Simulation summary

## ordered Mg0.5Zn0.5O (space group #156)
DFT-PBE results
energy relative to the P4/mmm structure: -39.62 meV/atom